Computed values

Q: What does PBE give for a two-dimensional (2D) nanosheet of S$_4$Te$_2$W$_3$ (remark: doubtful: it includes the strain energy of another functional's geometry)?
A: The energy of mixing from WTe2 and WS2 as such sheets is 7.764 meV/atom.